Simulation summary

crystal  symmetry  case  theory  calculated band gap [eV]
orthorhombic Al3InO4  Amm2, #38  -  DFT-r2SCAN  2.46
orthorhombic In3Ga3PAs5  Pmm2, #25  -  DFT-HSE06  0.74
monoclinic TiV2SnS8  P2/m, #10  -  r2SCAN+rVV10  0.00
trigonal Cd5Hg3S8  P3m1, #156  (0001) plane strained biaxially by -3%, remaining dimensions unchanged  DFT-HSE06  1.30